Simulation summary

We ran optPBE-vdW on W substituting for Hf in HfCoSi [Pnma] (12.5% W) and found that its density of states within about 0.4 eV of the Fermi level is 0.657 states/eV per atom.
When a (110)-oriented surface of TiW$_{4}$ [I4/m] (10.0 Å film) is calculated with PBEsol, the work function is 4.2 eV.
We ran r²SCAN+D4 on neutral $\mathrm{H_{i}}$ in AgIn$_{4}$AlSe$_{8}$ [P$\bar{4}$2m] (28-atom cell) and found that its calculated widest gap near the Fermi level is 0.752 eV and its calculated gap between filled and empty levels is 0.000 eV.
When Ti$_{2}$VC$_{2}$ [C2/m] is calculated with PBEsol, the density of states within about 0.2 eV of the Fermi level is 0.596 states/eV per atom, the shear modulus (Hill average) is 121.3 GPa, the Young's modulus (Hill average) is 303.8 GPa, the Poisson's ratio (Hill average) is 0.252, the longitudinal speed of sound in a polycrystal is 8.521 km/s and the transverse speed of sound in a polycrystal is 4.906 km/s.
We ran PBEsol on a (010)-oriented surface of Ga$_{2}$Al$_{3}$P$_{4}$As [Imm2] (7.8 Å film) and found that its electron affinity is 4.4 eV.
We ran PBEsol on the (010) surface of PdAuAg4 [C2/m] (6.1 Å film) (remark: doubtful) and found that its work function is 4.7 eV.
We ran rev-vdW-DF2 on H$_{4}$Hg$_{2}$N$_{2}$BrCl [Pmm2] and found that its electron effective mass is 0.54 m_e.
When InAlSe$_{2}$ [P$\bar{1}$] is calculated with PET-OMat-S (machine-learned potential), the shear modulus (Hill average) is 7.52 GPa, the Young's modulus (Hill average) is 18.37 GPa, the Poisson's ratio (Hill average) is 0.222, the longitudinal speed of sound in a polycrystal is 2.231 km/s, the transverse speed of sound in a polycrystal is 1.333 km/s and the elastic Debye temperature is 142.3 K.
We ran r²SCAN on a neutral Mo-on-In antisite in In2SnMoO8 [Cmmm] (24-atom cell, from the pure elements) and found that its formation energy is -0.6 eV.
When the (100) surface of SrPdZnGe2 [I-4m2] (4.3 Å film) is calculated with HSE06, the density of states within about 0.2 eV of the Fermi level is 0.403 states/eV per atom.
When a vanadium dopant on a Ga site in rock-salt GaN [Fm$\bar{3}$m] (1 in 16) is calculated with HSE06 (remark: doubtful: it includes the strain energy of another functional's geometry), the substitution energy is -1.8 eV.
We ran SevenNet-l3i5 (machine-learned potential) on $\mathrm{Fe_{Mo}}$ (site 1 of 2) in WMoSeTe$_{3}$ [P3m1] (1 in 6) (remark: doubtful: it includes the strain energy of another functional's geometry) and found that its substitution energy is 0.8 eV.
When Sc substituting for W in WO2 [Fm-3m] (1 in 8) is calculated with PET-MAD-S 1.6 (machine-learned potential), the substitution energy is -6.5 eV.
We ran HSE06 on Al$_{2}$BAs$_{3}$ [Imm2] and found that its calculated smallest direct gap is 1.785 eV.
When $\mathrm{In_{Tl}}$ (site 2 of 2) in SrTl$_{2}$SnCl$_{6}$ [R3] (1 in 8) is calculated with HSE06, the calculated widest gap near the Fermi level is 4.101 eV and the calculated gap between filled and empty levels is 4.101 eV.
We ran r²SCAN on a (001)-oriented surface of IrNiSi [P4/nmm] (11.9 Å film) and found that its mean distance to the nearest neighbour is 2.367 Å, its distance between the film's outermost nuclei is 9.877 Å and its shortest distance between two atoms is 2.313 Å.